| compound | symmetry | method | bulk modulus [GPa] |
|---|---|---|---|
| AuNa<sub>4</sub>Tl<sub>3</sub> | No. 115 | PET-OMAD-S (machine-learned potential) | 27 |
| HfNb | No. 8 | PET-MAD-S 1.6 (machine-learned potential) | 104 |